Calculated properties

- Cu (space group Fm-3m): optB88-vdW relaxed volume difference with respect to the rev-vdW-DF2 value 1.7 %
- wolfram (W): r2SCAN+rVV10 relaxed volume difference with respect to the rev-vdW-DF2 value -1.0 %
- niobium metal (Nb): r2SCAN+rVV10 (remark: has imaginary modes) relaxed volume difference with respect to the rev-vdW-DF2 value 0.2 %
- hcp cobalt metal: r2SCAN+rVV10 relaxed volume difference with respect to the rev-vdW-DF2 value -1.2 %